Simulation summary

At the rev-vdW-DF2 level, the reaction MoCp(CO)(NO)* → MoCp(CO)* + NO* on Mo(321) shows a ν‡ (magnitude of the imaginary frequency, fixed slab) of 59 cm-1 and a net Bader charge of the adsorbate at the transition state of -2.31 e.